First-principles data

According to GGA-PBEsol, orthorhombic-I ZrO2 in Pbca, #61 has a D_calc of 6.12 g cm⁻³ and an energy above the convex hull of competing phases of 14 meV atom⁻¹. In the lab, ZrO2 (phase not stated) shows a density of 6.1 g/cm³ (ceramic, hot isostatically pressed).

At the r²SCAN level, cubic NiSnTe in P213, #198 shows a volume per atom of 21.0 Å^3/atom.

According to r²SCAN+rVV10, the (100) surface of Sr2Hf3S8 in C2/m has a surface energy of 0.45 J m⁻².

At the the learned potential PET-MAD, at its own relaxed structure and not DFT's level, rhombohedral ZnScNb2N4 in R-3m, #166 shows a volume V after geometry optimisation with a machine-learned force field of 11.56 Å^3/atom, a ML-potential energy of formation for structures optimised with the same potential of -1.235 eV/atom and an energy relative to competing phases from a machine-learning potential at its own optimized geometries of 104 meV atom⁻¹.

According to r²SCAN+U, monoclinic Mg12Cd2Zn4Ni3O21 in Cm, #8 has a maximum on-site magnetic moment of 1.69 Bohr magnetons, a J_s of 0.00 T and a magnetic energy difference ΔE = E_other − E_FM (lowest-energy other order) of -28 meV per magnetic atom.

According to r²SCAN, tetragonal Mn3Co4Ga in I4/mmm, #139 has a volume per atom of 11.4 Å^3/atom.

At the r²SCAN level, monoclinic Zn2InO4 in C2/m, #12 (remark: the magnetic order is undecided) shows a maximum on-site magnetic moment of 0.33 Bohr magnetons, a J_s of 0.04 T and a magnetic energy difference ΔE = E_other − E_FM (lowest-energy other order) of 0.0 meV per magnetic atom.

According to HSE, tetragonal TcTe2O6 in I4cm, #108 has a computed bandgap of 2.15 eV.